* monoclinic YSeO<sub>3</sub>F (P2<sub>1</sub>/m, No. 11): SCAN0 theoretical bandgap energy 6.41 eV
* NbVW (P-3m1): TM theoretical bandgap energy 0.00 eV
* orthorhombic In<sub>6</sub>PAs<sub>5</sub> (C222, No. 21): HSE06 theoretical bandgap energy 0.52 eV
* trigonal Hg<sub>2</sub>ZnSe<sub>3</sub> (P3m1, No. 156), under 2 GPa: HSEsol theoretical bandgap energy 0.40 eV
* tetragonal TiAu<sub>2</sub>Zn (P4/mmm, No. 123), constrained to the ScAu<sub>2</sub>Zn lattice: HISS theoretical bandgap energy 0.00 eV
* CdHg2S2Se (C2): GLLB-SC theoretical bandgap energy 1.93 eV
* monoclinic LuScAl<sub>4</sub>S<sub>8</sub> (C2/m, No. 12), constrained to the LuScIn<sub>4</sub>S<sub>8</sub> lattice: HSE06 theoretical bandgap energy 0.00 eV
* tetragonal Li<sub>2</sub>AgAsS<sub>4</sub> (I-42m, No. 121), ε<sub>biax</sub> = +3% in the (100) plane: HLE17 theoretical bandgap energy 1.84 eV
* monoclinic MgAg<sub>2</sub>GeSSe<sub>3</sub> (Cm, No. 8), constrained to the MgAg<sub>2</sub>SiSSe<sub>3</sub> lattice: M06-2X theoretical bandgap energy 4.00 eV
* rhombohedral Sn<sub>3</sub>TeSe<sub>8</sub> (R-3m, No. 166): HSE06+D3(BJ) (remark: doubtful: the gap is so narrow that the bands may be crossed or inverted) theoretical bandgap energy 0.08 eV
* tetragonal HfMnAu<sub>4</sub> (P4/mmm, No. 123), under 4 GPa: r2SCAN theoretical bandgap energy 0.00 eV
* orthorhombic Sb<sub>2</sub>Te<sub>5</sub> (Fdd2, No. 43): rev-vdW-DF2 theoretical bandgap energy 0.57 eV
* tetragonal Nb<sub>2</sub>Cr (I4/mcm, No. 140): HSE06 theoretical bandgap energy 0.00 eV
* monoclinic ZnPbSn<sub>2</sub>S<sub>2</sub>Se<sub>2</sub> (P2/m, No. 10): LDA theoretical bandgap energy 0.00 eV
* Ta2WVS8 (Pmm2): PBEsol+DMFT theoretical bandgap energy 0.00 eV
* AuCu7 (Fm-3m): HSE06 theoretical bandgap energy 0.00 eV
* trigonal Fe<sub>7</sub>Al<sub>2</sub> (P-3m1, No. 164), under 6 GPa: HSE06 (remark: doubtful: the cell isn't fully relaxed) theoretical bandgap energy 0.00 eV
* tetragonal Zn<sub>4</sub>SSe<sub>3</sub> (I-42m, No. 121): DD-r2SCANH theoretical bandgap energy 3.03 eV
* cubic Ba<sub>2</sub>RhTaO<sub>6</sub> (Fm-3m, No. 225): HSE06 theoretical bandgap energy 2.77 eV
* trigonal BaSWO<sub>6</sub> (P3, No. 143): DD-r2SCANH theoretical bandgap energy 6.06 eV
* orthorhombic CSi<sub>4</sub> (Imma, No. 74): HSE06 theoretical bandgap energy 0.00 eV [lab value: Si0.8C0.2 (alloy, amorphous): band gap 2.0 eV (film, plasma-deposited from SiH4 and C2H4)]
* hexagonal zinc sulphide (ZnS) (P6<sub>2</sub>22, No. 180): B3LYP theoretical bandgap energy 3.03 eV [lab value: ZnS (zinc blende, F-43m): band gap 3.68 eV (direct, bulk)]
* trigonal Zr<sub>2</sub>SnS<sub>2</sub>Se<sub>4</sub> (P3m1, No. 156), uniaxially strained by +1.2% along [11-20]: r2SCAN+D3(BJ) theoretical bandgap energy 0.54 eV
* PtS (P42/mmc): HSE06 theoretical bandgap energy 1.64 eV [lab value: optical gap 0.8 eV (tetragonal, B17, polycrystal)]